DFT results

LiEu₄B₃N₆ (Im3̄m) by r2SCAN meta-GGA -> CIELAB lightness L* 39, colour parameter a* 12, b* 4, C* (CIELAB color) 12
CaMnF₅ (C2/c) by r2SCAN+U shifted to the HSE06 gap -> long-wavelength refractive index 1.47, optical permittivity ε_opt 2.17, RI at 589 nm 1.49, long-wavelength birefringence 0.082, birefringence at 589 nm 0.086, νd 53
CuNiPtO4 (Imma) by r2SCAN+U -> modulus of the Cu atomic spin moment with SO coupling 0.59 μB, modulus of the Ni atomic spin moment with SO coupling 1.63 μB
CsTi₂Cl₇ (P2₁/m) by r2SCAN+U+rVV10 -> shear modulus 9.4 GPa, Young's modulus 23.8 GPa, Poisson's coefficient ν 0.27, theoretical density 2.99 g/cm3, bulk modulus −V(∂P/∂V) 16.9 GPa, A^U 0.58
K₂TlSeS (P2₁/m) by r2SCAN+rVV10 -> wavelength of the reflectance dip 530 nm, reflectivity at the dip 14 %
C₉H₁₈N₄O₆ (P1) by r2SCAN+SOC -> spin splitting ΔEVB 5 meV, spin-orbit-induced spin splitting in the conduction band 0.00 meV
Co7Si (Fm-3m) by r2SCAN meta-GGA -> shear modulus 85.3 GPa, Young's modulus 225 GPa, Poisson's coefficient ν 0.32, theoretical density 8.46 g/cm3, bulk modulus −V(∂P/∂V) 205 GPa, A^U 2.6
Ca₂ScPt₄Al₃ (P4̄m2) by r2SCAN meta-GGA -> reflectivity at 450 nm 47 %, reflectivity at 550 nm 53 %, reflectivity at 633 nm 59 %, reflectivity at 650 nm 61 %
Ni₅Pd₄Pt (P4/mmm) by r2SCAN meta-GGA -> modulus of the Ni atomic spin moment with SO coupling 0.95 μB, modulus of the Pd atomic spin moment with SO coupling 0.34 μB, modulus of the Pt atomic spin moment with SO coupling 0.37 μB, total spin mag. moment incl. SO coupling 6.01 μB per formula unit
Sc2RuSn2 (C2/m) by r2SCAN meta-GGA -> maximum ρλ over the transport axes 53.0 ×10⁻¹⁶ Ω m²
YSc₂Mg₆ (P6/mmm) by r2SCAN meta-GGA -> V/N 24 Å3/atom
Sc₃PdGa₂AlGe₂ (Amm2) by r2SCAN meta-GGA -> Pd–Al nearest-neighbor distance 2.55 angstrom, Al–Ge nearest-neighbor distance 2.58 angstrom, Ga–Ge nearest-neighbor distance 2.59 angstrom, Sc–Pd nearest-neighbor distance 2.77 angstrom
In₃Ga₃Sn (R3̄) by r2SCAN meta-GGA -> In 5s projected DOS at the Fermi level (states/eV per In atom) 0.099, In 5p projected DOS at the Fermi level (states/eV per In atom) 0.26, Ga 4s projected DOS at the Fermi level (states/eV per Ga atom) 0.094, Ga 4p projected DOS at the Fermi level (states/eV per Ga atom) 0.25, Sn 5s projected DOS at the Fermi level (states/eV per Sn atom) 0.083, Sn 5p projected DOS at the Fermi level (states/eV per Sn atom) 0.30
K₂Zn₂CrSe₄ (C2/m) by r2SCAN+rVV10 -> electron effective mass along [010] 0.56 m₀
C₉H₁₄AgN₅S₃ (P6₃/m) by r2SCAN+rVV10 -> bulk modulus B 25 GPa
Ag15Al4Sn (P4/mmm) by r2SCAN meta-GGA -> optical absorption per unit volume of a small spherical particle in water between 400 and 700 nm 23 μm²/μm³, optical absorption per unit volume of a small spherical particle in water between 700 and 1350 nm 2.0 μm²/μm³